First-principles data

Calculations on an N atom (bonded to 3 H, and to Hf of the surface) of intact adsorbed NH3 on amorphous HfO2 bearing 6.7 OH groups per square nanometer (θ = 0.84 nm⁻²) with r²SCAN on r²SCAN+rVV10 geometries (remark: one small patch, and a learned potential made the glass) yield a Bader charge of N (ground state) of -1.27 e, a Bader charge of N (with the core hole, counting its charge) of -1.31 e and an adsorbate's gain of Bader electrons with the core hole (which overstates the charge transfer) of 0.15.
With r²SCAN on r²SCAN+rVV10 geometries, we obtain for an N atom (in C9H23HfN3; bonded to 2 C and Hf) of the adsorbed product of the step O-Hf(NEtMe)3* + H → O-Hf(NEtMe)2(NMeCHMe)* + H2 (earlier: Hf(NEtMe)4 binds at O-H and loses NEtMe as HNEtMe) on α-cristobalite SiO2(101) with 4.9 single silanols per nm² (coverage 0.61 per nm²) (remark: the product may have lower forms) a Bader charge of N (ground state) of -1.28 e, a Bader charge of N (with the core hole, counting its charge) of -1.20 e and an adsorbate's gain of Bader electrons with the core hole (which overstates the charge transfer) of 0.11.